First-principles data

a-Zr<sub>23.4</sub>La<sub>15.6</sub>O<sub>42.7</sub>N<sub>18.3</sub> by r2SCAN+rVV10 (remark: a learned potential made the glass) => Cahill-Pohl minimum thermal conductivity at 300 K 0.85 W/(m K), Cahill-Pohl minimum thermal conductivity at high temperature 0.95 W/(m K), longitudinal speed of sound 5.16 km/s, transverse speed of sound 2.64 km/s
a-As-Se-Sb (36 at.% Se and 14 at.% Sb, balance As) by r2SCAN+rVV10 (remark: a learned potential made the glass; this method failed its lab check; its conductivities tend to be low) => Allen-Feldman thermal conductivity (600 K) 0.147 W/(m K)
amorphous Si51Sr30Al19 oxynitride with 19% N by r2SCAN+rVV10 (remark: a learned potential made the glass; this method failed its lab check; its conductivities tend to be low) => Allen-Feldman thermal conductivity (600 K) 0.870 W/(m K)
amorphous tantalum bismuth tellurium oxide (Ta<sub>0.36</sub>Bi<sub>0.14</sub>Te<sub>0.5</sub>O<sub>2.11</sub>) by r2SCAN+rVV10 (remark: a learned potential made the glass; this method failed its lab check; its conductivities tend to be low) => Allen-Feldman thermal conductivity at 300 K 0.566 W/(m K), thermal diffusivity at 300 K 0.267 mm²/s
a-Zr<sub>20</sub>Hf<sub>14</sub>Ba<sub>3</sub>O<sub>47.3</sub>N<sub>15.8</sub> by r2SCAN+rVV10 (remark: a learned potential made the glass) => mean Born charge (Ba) 2.97 e, mean Born charge (Hf) 4.79 e, mean Born charge (N) -3.22 e, mean Born charge (O) -2.63 e, mean Born charge (Zr) 4.95 e
a-Si-Al-B-Mg-O (cation ratio Si:Al:B:Mg = 76:8:8:8) by DFT-r2SCAN (remark: a learned potential made the glass) => static dielectric constant 4.134
amorphous Si57C37H6 at 2.329 g/cm³ by DFT-r2SCAN (remark: a learned potential made the glass) => static dielectric constant 12.288
a-Si-Ca-O (cation ratio Si:Ca = 77:23) by r2SCAN+rVV10 (remark: a learned potential made the glass) => harmonic heat capacity (500 K) 0.939 J/(g K), harmonic heat capacity (600 K) 0.995 J/(g K)